Simulation summary

interstitial F in a stack of monoclinic HfO2(001) sandwiched between TiN(111) electrodes, 1.3 Å from the outermost atomic plane of the electrode at interface 1, 6.3×10¹³ cm⁻² by LAK (remark: one site in one model; only its sign was checked against measurements) => shift in electron barrier height (positive if the EWF increases) -0.07 eV